TiCu$_5$ (F$\bar{4}$3m) / LDA (VWN) / electronic density of states near the Fermi level (within about 0.4 eV): 0.607 states/eV per atom
YAg$_2$In (Fm$\bar{3}$m), (110) surface plane, 9.7 Å thick film / hybrid DFT (HSE06) / computed E$_{gap}$: 0.00 eV
GaAlAsSb (Cm), (010) surface, 10.6 Å film / hybrid DFT (HSE06) (remark: doubtful: it includes the strain energy of another functional's geometry) / surface energy per unit area: 0.39 J/m^2
Sc4CSe3 (I4/mmm) / DFT (LDA) / electronic density of states near the Fermi level (within about 0.4 eV): 0.384 states/eV per atom